Computed values

Task: estimate the GGA-PBE result for Sc substituting for Hf (site 1 of 2) in Hf3ZrO8 [Amm2] (1 in 6).
Answer: substitution energy 2.67 eV

Task: estimate the GGA-PBEsol result for substitutional vanadium on the Ti site (site 2 of 2) in BaO₉Sr₂Ti₃ [P3̄m1, No. 164] (sublattice concentration 1/6) (remark: doubtful).
Answer: substitution energy 2.13 eV

Q: What does GGA-PBEsol give for V substituting for Mo (site 2 of 2) in TiMoN2 [P3m1] (1 in 8)?
A: The substitution energy is -1.07 eV.

Q: What does SCAN give for substitutional Au on the Zn site in Cd₃Te₄Zn [P4̄3m, No. 215] (sublattice concentration 1/4) (remark: doubtful: it includes the strain energy of another functional's geometry)?
A: The substitution energy is 1.31 eV.